First-principles data

When the gas-phase reaction Al(NMe2)2(OiPr) → Al(NMe2)(OiPr) + NMe2 is calculated with a collision-limit estimate on r²SCAN-D4//PBE0-D3(BJ) (remark: not checked against measurements), the log10 of an upper bound on the high-pressure rate constant in s⁻¹ at 200 °C is -18.2, the log10 of an upper bound on the high-pressure rate constant in s⁻¹ at 300 °C is -11.6 and the log10 of an upper bound on the high-pressure rate constant in s⁻¹ at 400 °C is -6.9. When the gas-phase reaction GeMe3(SH) → GeMe3 + SH is calculated with a collision-limit estimate on ωB97M(2)//PBE0-D3(BJ) (remark: not checked against measurements), the log10 of an upper bound on the high-pressure rate constant in s⁻¹ at 200 °C is -21.6, the log10 of an upper bound on the high-pressure rate constant in s⁻¹ at 300 °C is -14.8 and the log10 of an upper bound on the high-pressure rate constant in s⁻¹ at 400 °C is -10.0. When the gas-phase reaction [AlMe2(vinyl)]2 → 2 AlMe2(vinyl) is calculated with a collision-limit estimate on r²SCAN-D4//PBE0-D3(BJ) (remark: not checked against measurements), the log10 of an upper bound on the high-pressure rate constant in s⁻¹ at 200 °C is 6.6, the log10 of an upper bound on the high-pressure rate constant in s⁻¹ at 300 °C is 8.9 and the log10 of an upper bound on the high-pressure rate constant in s⁻¹ at 400 °C is 10.5. When the gas-phase reaction SiMe3(iPr-amd) → SiMe3 + iPr-amd (iPr-amd: N,N'-diisopropylacetamidinato) is calculated with a collision-limit estimate on ωB97M-V//PBE0-D3(BJ) (remark: not checked against measurements), the log10 of an upper bound on the high-pressure rate constant in s⁻¹ at 200 °C is -22.6, the log10 of an upper bound on the high-pressure rate constant in s⁻¹ at 300 °C is -15.0 and the log10 of an upper bound on the high-pressure rate constant in s⁻¹ at 400 °C is -9.7. We ran a collision-limit estimate on PBE0-D3(BJ) on the gas-phase reaction TaHCl4 → TaHCl3 + Cl (remark: not checked against measurements) and found that its log10 of an upper bound on the high-pressure rate constant in s⁻¹ at 200 °C is -25.1, its log10 of an upper bound on the high-pressure rate constant in s⁻¹ at 300 °C is -17.7 and its log10 of an upper bound on the high-pressure rate constant in s⁻¹ at 400 °C is -12.5. When the gas-phase reaction SnH2Cl2 → SnH2Cl + Cl is calculated with a collision-limit estimate on PBE0-D3(BJ) (remark: not checked against measurements), the log10 of an upper bound on the high-pressure rate constant in s⁻¹ at 200 °C is -24.5, the log10 of an upper bound on the high-pressure rate constant in s⁻¹ at 300 °C is -17.3 and the log10 of an upper bound on the high-pressure rate constant in s⁻¹ at 400 °C is -12.2. We ran a collision-limit estimate on ωB97M(2)//PBE0-D3(BJ) on the gas-phase reaction HfCl(NH2)3 → HfCl(NH2)2 + NH2 (remark: not checked against measurements) and found that its log10 of an upper bound on the high-pressure rate constant in s⁻¹ at 200 °C is -30.9, its log10 of an upper bound on the high-pressure rate constant in s⁻¹ at 300 °C is -22.3 and its log10 of an upper bound on the high-pressure rate constant in s⁻¹ at 400 °C is -16.4. When the gas-phase reaction Zr(OMe)3(SMe) → Zr(OMe)3 + SMe is calculated with a collision-limit estimate on r²SCAN-D4//PBE0-D3(BJ) (remark: not checked against measurements), the log10 of an upper bound on the high-pressure rate constant in s⁻¹ at 200 °C is -18.7, the log10 of an upper bound on the high-pressure rate constant in s⁻¹ at 300 °C is -12.1 and the log10 of an upper bound on the high-pressure rate constant in s⁻¹ at 400 °C is -7.4. When the gas-phase reaction ScCl2(OMe) → ScCl2 + OMe is calculated with a collision-limit estimate on ωB97M(2)//PBE0-D3(BJ) (remark: not checked against measurements), the log10 of an upper bound on the high-pressure rate constant in s⁻¹ at 200 °C is -36.7, the log10 of an upper bound on the high-pressure rate constant in s⁻¹ at 300 °C is -27.2 and the log10 of an upper bound on the high-pressure rate constant in s⁻¹ at 400 °C is -20.5. When the gas-phase reaction Cu(dmap) → Cu + dmap (dmap: 1-dimethylamino-2-propoxo) is calculated with a collision-limit estimate on ωB97M-V//PBE0-D3(BJ) (remark: not checked against measurements), the log10 of an upper bound on the high-pressure rate constant in s⁻¹ at 200 °C is -16.4, the log10 of an upper bound on the high-pressure rate constant in s⁻¹ at 300 °C is -10.5 and the log10 of an upper bound on the high-pressure rate constant in s⁻¹ at 400 °C is -6.4. We ran a collision-limit estimate on r²SCAN-D4//PBE0-D3(BJ) on the gas-phase reaction MoBr4 → MoBr3 + Br (remark: not checked against measurements) and found that its log10 of an upper bound on the high-pressure rate constant in s⁻¹ at 200 °C is -16.0, its log10 of an upper bound on the high-pressure rate constant in s⁻¹ at 300 °C is -10.2 and its log10 of an upper bound on the high-pressure rate constant in s⁻¹ at 400 °C is -6.1. When the gas-phase reaction Pt(dmamp)2 → Pt(dmamp) + dmamp (dmamp: 1-dimethylamino-2-methyl-2-propoxo) is calculated with a collision-limit estimate on ωB97M-V//PBE0-D3(BJ) (remark: not checked against measurements), the log10 of an upper bound on the high-pressure rate constant in s⁻¹ at 200 °C is -33.9, the log10 of an upper bound on the high-pressure rate constant in s⁻¹ at 300 °C is -23.9 and the log10 of an upper bound on the high-pressure rate constant in s⁻¹ at 400 °C is -16.9. When the gas-phase reaction Fe(OAc)3 → Fe(OAc)2 + OAc is calculated with a collision-limit estimate on r²SCAN-D4//PBE0-D3(BJ) (remark: not checked against measurements), the log10 of an upper bound on the high-pressure rate constant in s⁻¹ at 200 °C is -14.1, the log10 of an upper bound on the high-pressure rate constant in s⁻¹ at 300 °C is -8.2 and the log10 of an upper bound on the high-pressure rate constant in s⁻¹ at 400 °C is -4.1. When the gas-phase reaction SnH3(NMe2) → SnH2(NMe2) + H is calculated with a collision-limit estimate on ωB97M(2)//PBE0-D3(BJ) (remark: not checked against measurements), the log10 of an upper bound on the high-pressure rate constant in s⁻¹ at 200 °C is -16.4, the log10 of an upper bound on the high-pressure rate constant in s⁻¹ at 300 °C is -10.6 and the log10 of an upper bound on the high-pressure rate constant in s⁻¹ at 400 °C is -6.5. We ran a collision-limit estimate on CCSD(T)//PBE0-D3(BJ) on the gas-phase reaction SbH → Sb + H (remark: not checked against measurements) and found that its log10 of an upper bound on the high-pressure rate constant in s⁻¹ at 200 °C is -11.4, its log10 of an upper bound on the high-pressure rate constant in s⁻¹ at 300 °C is -6.8 and its log10 of an upper bound on the high-pressure rate constant in s⁻¹ at 400 °C is -3.6. We ran a collision-limit estimate on PBE0-D3(BJ) on the gas-phase reaction [Ga(OEt)]2 → 2 Ga(OEt) (remark: not checked against measurements) and found that its log10 of an upper bound on the high-pressure rate constant in s⁻¹ at 200 °C is 5.8, its log10 of an upper bound on the high-pressure rate constant in s⁻¹ at 300 °C is 8.1 and its log10 of an upper bound on the high-pressure rate constant in s⁻¹ at 400 °C is 9.7. We ran a collision-limit estimate on r²SCAN-D4//PBE0-D3(BJ) on the gas-phase reaction AlBr3(NMe3) → AlBr3 + NMe3 (remark: not checked against measurements) and found that its log10 of an upper bound on the high-pressure rate constant in s⁻¹ at 200 °C is 0.2, its log10 of an upper bound on the high-pressure rate constant in s⁻¹ at 300 °C is 3.5 and its log10 of an upper bound on the high-pressure rate constant in s⁻¹ at 400 °C is 5.8. We ran a collision-limit estimate on CCSD(T)//PBE0-D3(BJ) on the gas-phase reaction VPhCl3 → VCl3 + Ph (remark: not checked against measurements; the program warned about an electronic state) and found that its log10 of an upper bound on the high-pressure rate constant in s⁻¹ at 200 °C is -8.4, its log10 of an upper bound on the high-pressure rate constant in s⁻¹ at 300 °C is -3.7 and its log10 of an upper bound on the high-pressure rate constant in s⁻¹ at 400 °C is -0.3. When the gas-phase reaction Bi(vinyl)3 → Bi(vinyl)2 + vinyl is calculated with a collision-limit estimate on ωB97M-V//PBE0-D3(BJ) (remark: not checked against measurements), the log10 of an upper bound on the high-pressure rate constant in s⁻¹ at 200 °C is -6.3, the log10 of an upper bound on the high-pressure rate constant in s⁻¹ at 300 °C is -1.8 and the log10 of an upper bound on the high-pressure rate constant in s⁻¹ at 400 °C is 1.3. We ran a collision-limit estimate on r²SCAN-D4//PBE0-D3(BJ) on the gas-phase reaction SnCl(OiPr)3 → SnCl(OiPr)2 + OiPr (remark: not checked against measurements) and found that its log10 of an upper bound on the high-pressure rate constant in s⁻¹ at 200 °C is -11.0, its log10 of an upper bound on the high-pressure rate constant in s⁻¹ at 300 °C is -5.4 and its log10 of an upper bound on the high-pressure rate constant in s⁻¹ at 400 °C is -1.4. We ran a collision-limit estimate on ωB97M(2)//PBE0-D3(BJ) on the gas-phase reaction [ZnH(NMe2)]2 → 2 ZnH(NMe2) (remark: not checked against measurements) and found that its log10 of an upper bound on the high-pressure rate constant in s⁻¹ at 200 °C is 3.2, its log10 of an upper bound on the high-pressure rate constant in s⁻¹ at 300 °C is 5.8 and its log10 of an upper bound on the high-pressure rate constant in s⁻¹ at 400 °C is 7.7. We ran a collision-limit estimate on PBE0-D3(BJ) on the gas-phase reaction YCl2(OH) → YCl2 + OH (remark: not checked against measurements) and found that its log10 of an upper bound on the high-pressure rate constant in s⁻¹ at 200 °C is -40.4, its log10 of an upper bound on the high-pressure rate constant in s⁻¹ at 300 °C is -30.3 and its log10 of an upper bound on the high-pressure rate constant in s⁻¹ at 400 °C is -23.2. We ran a collision-limit estimate on ωB97M-V//PBE0-D3(BJ) on the gas-phase reaction In(dmamp) → In + dmamp (dmamp: 1-dimethylamino-2-methyl-2-propoxo) (remark: not checked against measurements; spin-orbit coupling is treated only roughly) and found that its log10 of an upper bound on the high-pressure rate constant in s⁻¹ at 200 °C is -23.4, its log10 of an upper bound on the high-pressure rate constant in s⁻¹ at 300 °C is -16.3 and its log10 of an upper bound on the high-pressure rate constant in s⁻¹ at 400 °C is -11.3. When the gas-phase reaction Ti(SiH3)Cl3 → TiCl3 + SiH3 is calculated with a collision-limit estimate on r²SCAN-D4//PBE0-D3(BJ) (remark: not checked against measurements), the log10 of an upper bound on the high-pressure rate constant in s⁻¹ at 200 °C is -0.7, the log10 of an upper bound on the high-pressure rate constant in s⁻¹ at 300 °C is 2.6 and the log10 of an upper bound on the high-pressure rate constant in s⁻¹ at 400 °C is 4.8. We ran a collision-limit estimate on ωB97M-V//PBE0-D3(BJ) on the gas-phase reaction Cr(CO)5(PMe3) → Cr(CO)4(PMe3) + CO (remark: not checked against measurements) and found that its log10 of an upper bound on the high-pressure rate constant in s⁻¹ at 200 °C is -0.6, its log10 of an upper bound on the high-pressure rate constant in s⁻¹ at 300 °C is 2.6 and its log10 of an upper bound on the high-pressure rate constant in s⁻¹ at 400 °C is 4.9. We ran a collision-limit estimate on PBE0-D3(BJ) on the gas-phase reaction SiBr2 → SiBr + Br (remark: not checked against measurements) and found that its log10 of an upper bound on the high-pressure rate constant in s⁻¹ at 200 °C is -23.7, its log10 of an upper bound on the high-pressure rate constant in s⁻¹ at 300 °C is -16.8 and its log10 of an upper bound on the high-pressure rate constant in s⁻¹ at 400 °C is -11.9. We ran a collision-limit estimate on r²SCAN-D4//PBE0-D3(BJ) on the gas-phase reaction BMe3(NHMe2) → BMe3 + HNMe2 (remark: not checked against measurements) and found that its log10 of an upper bound on the high-pressure rate constant in s⁻¹ at 200 °C is 11.8. We ran a collision-limit estimate on CCSD(T)//PBE0-D3(BJ) on the gas-phase reaction TaF → Ta + F (remark: not checked against measurements; spin-orbit coupling is treated only roughly; the program warned about an electronic state) and found that its log10 of an upper bound on the high-pressure rate constant in s⁻¹ at 200 °C is -45.3, its log10 of an upper bound on the high-pressure rate constant in s⁻¹ at 300 °C is -34.7 and its log10 of an upper bound on the high-pressure rate constant in s⁻¹ at 400 °C is -27.3. We ran a collision-limit estimate on ωB97M(2)//PBE0-D3(BJ) on the gas-phase reaction VI2 → VI + I (remark: not checked against measurements) and found that its log10 of an upper bound on the high-pressure rate constant in s⁻¹ at 200 °C is -19.8, its log10 of an upper bound on the high-pressure rate constant in s⁻¹ at 300 °C is -13.4 and its log10 of an upper bound on the high-pressure rate constant in s⁻¹ at 400 °C is -9.0. We ran a collision-limit estimate on r²SCAN-D4//PBE0-D3(BJ) on the gas-phase reaction Ru(thd)2 → Ru(thd) + thd (thd: 2,2,6,6-tetramethyl-3,5-heptanedionato) (remark: not checked against measurements; a ground state's spin is unsure) and found that its log10 of an upper bound on the high-pressure rate constant in s⁻¹ at 200 °C is -30.9, its log10 of an upper bound on the high-pressure rate constant in s⁻¹ at 300 °C is -21.6 and its log10 of an upper bound on the high-pressure rate constant in s⁻¹ at 400 °C is -15.1. We ran a collision-limit estimate on ωB97M-V//PBE0-D3(BJ) on the gas-phase reaction CoCp(C2H4)(CO) → CoCp(C2H4) + CO (remark: not checked against measurements; unsure, as CCSD(T) disagrees) and found that its log10 of an upper bound on the high-pressure rate constant in s⁻¹ at 200 °C is 9.5, its log10 of an upper bound on the high-pressure rate constant in s⁻¹ at 300 °C is 11.1 and its log10 of an upper bound on the high-pressure rate constant in s⁻¹ at 400 °C is 12.3. We ran a collision-limit estimate on PBE0-D3(BJ) on the gas-phase reaction InCl2(OEt) → InCl(OEt) + Cl (remark: not checked against measurements) and found that its log10 of an upper bound on the high-pressure rate constant in s⁻¹ at 200 °C is -22.2, its log10 of an upper bound on the high-pressure rate constant in s⁻¹ at 300 °C is -15.4 and its log10 of an upper bound on the high-pressure rate constant in s⁻¹ at 400 °C is -10.6.